Task: estimate the r2SCAN meta-GGA result for Bi2ZnPdO6 (C2/c, no. 15).
Answer: D_calc 9.13 g cm⁻³, signed distance to the hull of all other phases (positive above) 25 meV atom⁻¹ and E_coh 3.84 eV/atom

Q: What does r2SCAN meta-GGA give for Li10Hf2MoN8 (P2_1/m, no. 11)?
A: The D_calc is 5.07 g cm⁻³ and the E_coh is 4.51 eV/atom.

Q: What does r2SCAN meta-GGA give for CoAl2 (Fm-3m, no. 225)?
A: The D_calc is 4.24 g cm⁻³, the signed distance to the hull of all other phases (positive above) is 250 meV atom⁻¹, the E_coh is 4.16 eV/atom and the DOS at the Fermi level is 0.63 per eV per atom.

Q: What does r2SCAN+rVV10 give for TlLu(SO4)2 (C2/m, no. 12)?
A: The D_calc is 4.99 g cm⁻³, the signed distance to the hull of all other phases (positive above) is 26 meV atom⁻¹ and the E_coh is 5.05 eV/atom.

Task: estimate the r2SCAN+rVV10 result for PtBiH (P-6m2, no. 187).
Answer: D_calc 14.42 g cm⁻³, E_coh 3.52 eV/atom and DOS at the Fermi level 0.235 per eV per atom

Q: What does r2SCAN meta-GGA give for LiThSi (P-62m, no. 189)?
A: The D_calc is 6.81 g cm⁻³, the signed distance to the hull of all other phases (positive above) is 53 meV atom⁻¹, the E_coh is 4.54 eV/atom and the DOS at the Fermi level is 0.58 per eV per atom.

Q: What does DFT (PBE) give for Y3MgN (Pm-3m)?
A: The D_calc is 4.36 g cm⁻³, the signed distance to the hull of all other phases (positive above) is 3 meV atom⁻¹, the E_coh is 4.59 eV/atom and the DOS at the Fermi level is 1.00 per eV per atom.

Q: What does rev-vdW-DF2 give for antimony monoiodide (C2/m, no. 12)?
A: The D_calc is 5.41 g cm⁻³ and the signed distance to the hull of all other phases (positive above) is 30 meV atom⁻¹.